Simulation summary

1. aqueous cleavage of the Si-Si bond of SiF3-SiH2PH2 (a cluster model of phosphorus-doped silicon) by F⁻, with 3 extra explicit water molecules and 1 M etchant, via an associative route: ωB97M-V/SMD//B3LYP-D4 (remark: this method missed its lab check; the change with temperature is unreliable) overall free-energy barrier ΔG‡ (80 °C, largest climb from the reactants or any earlier minimum) 68.3 kJ/mol, log10 of the pseudo-first-order Eyring rate constant per bond in s⁻¹ at 80 °C and 1 mol/L etchant 2.8
2. aqueous Si-O scission with the H3PO4/H3O⁺ pair as the etchant (SiF3-OSi(OH)3 cluster for SiO2), associative mechanism, 3 additional explicit waters, preformed etchant complex at 1 mol/L: ωB97M-V/SMD//B3LYP-D4 (remark: this method missed its lab check; the change with temperature is unreliable) overall free-energy barrier ΔG‡ (80 °C, largest climb from the reactants or any earlier minimum) 71.8 kJ/mol, log₁₀(k_TST/s⁻¹) per bond (80 °C, [preassociated etchant] = 1 M) 2.2, overall free-energy barrier ΔG‡ (160 °C, largest climb from the reactants or any earlier minimum) 91.1 kJ/mol, log₁₀(k_TST/s⁻¹) per bond (160 °C, [preassociated etchant] = 1 M) 2.0
3. silicon nitride wet-etch step in which water, aided by H3PO4, cleaves the Si–N bond of Si(NH2)2-NH in the ring cluster model Si(NH2)2NH(SiH2NH) in aqueous solution, with 3 extra explicit water molecules and 1 M etchant, via an associative route: ωB97M-V/SMD//B3LYP-D4 (remark: this method missed its lab check; the change with temperature is unreliable; ωB97M-V's Si-N barriers are far below those from measured etch rates) overall free-energy barrier ΔG‡ (80 °C, largest climb from the reactants or any earlier minimum) 19.2 kJ/mol, log10 of the pseudo-first-order Eyring rate constant per bond in s⁻¹ at 80 °C and 1 mol/L etchant 10.0, overall free-energy barrier ΔG‡ (160 °C, largest climb from the reactants or any earlier minimum) 35.8 kJ/mol, log10 of the pseudo-first-order Eyring rate constant per bond in s⁻¹ at 160 °C and 1 mol/L etchant 8.6
4. aqueous cleavage of the Si-O bond of SiF-O at a bridgehead of the cage Si(OSiH2O)3SiH (a cluster model of SiO2) by F⁻, with 3 extra explicit water molecules and 1 M etchant, via an associative route: ωB97M-V/SMD//B3LYP-D4 (remark: this method missed its lab check; the change with temperature is unreliable) overall free-energy barrier ΔG‡ (80 °C, largest climb from the reactants or any earlier minimum) 60.5 kJ/mol, log10 of the pseudo-first-order Eyring rate constant per bond in s⁻¹ at 80 °C and 1 mol/L etchant 3.9
5. aqueous oxidation of the Si-H bond of Si-H at a corner of a ten-atom cage cut from silicon and capped with H, as on a (111) face (a cluster model of silicon) by H2O2 with F⁻, microsolvated by 3 additional waters, 1 M etchant with its components preassociated, oxidation via a stepwise route: ωB97M-V/SMD//B3LYP-D4 (remark: this method missed its lab check; the change with temperature is unreliable) overall free-energy barrier ΔG‡ (80 °C, largest climb from the reactants or any earlier minimum) 141.9 kJ/mol, log₁₀(k_TST/s⁻¹) per bond (80 °C, [preassociated etchant] = 1 M) -8.1
6. OH⁻ + N(CH3)4⁺ cleavage of the B-O bond, borosilicate glass cluster model BF2-OSi(OH)3, in water, associative mechanism, 3 additional explicit waters, preformed etchant complex at 1 mol/L: ωB97M-V/SMD//B3LYP-D4 (remark: this method missed its lab check; the change with temperature is unreliable) overall free-energy barrier ΔG‡ (80 °C, largest climb from the reactants or any earlier minimum) 103.4 kJ/mol, log₁₀(k_TST/s⁻¹) per bond (80 °C, [preassociated etchant] = 1 M) -2.4
7. aqueous cleavage of the Al-O bond of Al(OH)2(H2O)-OSi(OH)3 (a cluster model of a silicate of Al) by water (helped by NH3), 3 additional explicit water molecules, 1 M etchant, hydrolysis: ωB97M-V/SMD//B3LYP-D4 (remark: this method missed its lab check; the change with temperature is unreliable; the metal has fewer neighbors than in many solids, so may react far more easily than its film; the metal may hold too few waters; ωB97M-V's barriers on metals are below measured ones; forms with a further bridge, which can be much lower, were left out) overall free-energy barrier ΔG‡ (80 °C, largest climb from the reactants or any earlier minimum) 70.0 kJ/mol, log10 of the pseudo-first-order Eyring rate constant per bond in s⁻¹ at 80 °C and 1 mol/L etchant 2.5
8. the aqueous cleavage of the Si-N bond of Si(OSiH3)(NH2)2-NHSiH3 (a cluster model of silicon oxynitride) by F⁻ with NH4⁺, 3 further explicit waters, etchant at 1 mol/L, its parts already together, associative path: ωB97M-V/SMD//B3LYP-D4 (remark: this method missed its lab check; the change with temperature is unreliable; probably overstates the barrier, as another protonated group would leave first; ωB97M-V's Si-N barriers are far below those from measured etch rates) effective activation Gibbs energy at 80 °C (maximum rise above the lowest preceding minimum, reactants and off-path minima included) 57.6 kJ/mol, log₁₀(k_TST/s⁻¹) per bond (80 °C, [preassociated etchant] = 1 M) 4.4
9. cleavage of the Si–Ge bond by aqueous HF2⁻ in the SiH2(GeH3)-GeH3 cluster model of SiGe, with 6 extra explicit water molecules and 1 M etchant, via an associative route: ωB97M-V/SMD//B3LYP-D4 (remark: this method missed its lab check; the change with temperature is unreliable; rough, as its top isn't a saddle; ωB97M-V's barriers for Ge and SiGe are far above those from measured etch rates) overall free-energy barrier ΔG‡ (80 °C, largest climb from the reactants or any earlier minimum) 95.0 kJ/mol, log10 of the pseudo-first-order Eyring rate constant per bond in s⁻¹ at 80 °C and 1 mol/L etchant -1.2
10. the aqueous cleavage of the B-O bond of B(OH)2-OSi(OH)3 (a cluster model of borosilicate glass) by water, 6 further explicit waters, in pure water, associative path: ωB97M-V/SMD//B3LYP-D4 (remark: this method missed its lab check; the change with temperature is unreliable) overall free-energy barrier ΔG‡ (80 °C, largest climb from the reactants or any earlier minimum) 53.5 kJ/mol, log10 of the per-bond transition state theory rate in s⁻¹ at 80 °C in pure H2O 5.0, overall free-energy barrier ΔG‡ (160 °C, largest climb from the reactants or any earlier minimum) 70.8 kJ/mol, log10 of the per-bond transition state theory rate in s⁻¹ at 160 °C in pure H2O 4.4
11. tin silicate model compound Si(OH)3-OSn(OH)3 undergoing Si–O cleavage by OH⁻ in aqueous medium, with 3 extra explicit water molecules and 1 M etchant, via an associative route: ωB97M-V/SMD//B3LYP-D4 (remark: this method missed its lab check; the change with temperature is unreliable; the metal has fewer neighbors than in many solids, so may react far more easily than its film; the metal may hold too few waters; forms with a further bridge, which can be much lower, were left out) overall free-energy barrier ΔG‡ (80 °C, largest climb from the reactants or any earlier minimum) 74.2 kJ/mol, log10 of the pseudo-first-order Eyring rate constant per bond in s⁻¹ at 80 °C and 1 mol/L etchant 1.9
12. reaction of HF2⁻ with Si(OH)3-CH2F in water that breaks the Si-C bond (cluster model of an as-made or post-plasma low-k film), with 3 extra explicit water molecules and 1 M etchant, via an associative route: ωB97M-V/SMD//B3LYP-D4 (remark: this method missed its lab check; the change with temperature is unreliable; B3LYP-D4 and ωB97M-V disagree, so the saddle may be misplaced) overall free-energy barrier ΔG‡ (80 °C, largest climb from the reactants or any earlier minimum) 137.6 kJ/mol, log10 of the pseudo-first-order Eyring rate constant per bond in s⁻¹ at 80 °C and 1 mol/L etchant -7.5
13. aqueous-phase scission of the tungsten–oxygen bond in WO2(OH)-OWO2OH (a molecular model for WO3) by H3PO4, 3 additional explicit water molecules, 1 M etchant, pathway in which the metal first binds the incoming group: ωB97M-V/SMD//B3LYP-D4 (remark: this method missed its lab check; the change with temperature is unreliable; the metal has fewer neighbors than in many solids, so may react far more easily than its film; the metal may hold too few waters; ωB97M-V's barriers on metals are below measured ones; forms with a further bridge, which can be much lower, were left out) overall free-energy barrier ΔG‡ (80 °C, largest climb from the reactants or any earlier minimum) 51.3 kJ/mol, log10 of the pseudo-first-order Eyring rate constant per bond in s⁻¹ at 80 °C and 1 mol/L etchant 5.3, overall free-energy barrier ΔG‡ (160 °C, largest climb from the reactants or any earlier minimum) 53.3 kJ/mol, log10 of the pseudo-first-order Eyring rate constant per bond in s⁻¹ at 160 °C and 1 mol/L etchant 6.5
14. aqueous-phase reaction AlF2(H2O)-NHAl(OH)2(H2O) + H2O2 breaking the Al-N bond but not the O-O bond of H2O2 (cluster model of AlN), 3 additional explicit water molecules, 1 M etchant, pathway in which the metal first binds the incoming group: ωB97M-V/SMD//B3LYP-D4 (remark: this method missed its lab check; the change with temperature is unreliable; the metal has fewer neighbors than in many solids, so may react far more easily than its film; the metal may hold too few waters; ωB97M-V's barriers on metals are below measured ones; forms with a further bridge, which can be much lower, were left out) overall free-energy barrier ΔG‡ (80 °C, largest climb from the reactants or any earlier minimum) 63.3 kJ/mol, log10 of the pseudo-first-order Eyring rate constant per bond in s⁻¹ at 80 °C and 1 mol/L etchant 3.5
15. splitting of HfF3-OHf(OH)3 (HfO2 model cluster) at the Hf–O bond by H2O2 (its O–O bond remaining unbroken) under aqueous conditions, 3 additional explicit water molecules, 1 M etchant, pathway in which the metal first binds the incoming group: ωB97M-V/SMD//B3LYP-D4 (remark: this method missed its lab check; the change with temperature is unreliable; the metal has fewer neighbors than in many solids, so may react far more easily than its film; the metal may hold too few waters; ωB97M-V's barriers on metals are below measured ones; forms with a further bridge, which can be much lower, were left out) overall free-energy barrier ΔG‡ (80 °C, largest climb from the reactants or any earlier minimum) 67.1 kJ/mol, log10 of the pseudo-first-order Eyring rate constant per bond in s⁻¹ at 80 °C and 1 mol/L etchant 2.9
16. HF2⁻-mediated Si–O bond scission in aqueous Si(CH2Cl)(CH3)2-OSiH3 (a molecular model of a silylated oxide or low-dielectric-constant film), with 3 extra explicit water molecules and 1 M etchant, via an associative route: ωB97M-V/SMD//B3LYP-D4 (remark: this method missed its lab check; the change with temperature is unreliable) overall free-energy barrier ΔG‡ (80 °C, largest climb from the reactants or any earlier minimum) 85.7 kJ/mol, log10 of the pseudo-first-order Eyring rate constant per bond in s⁻¹ at 80 °C and 1 mol/L etchant 0.2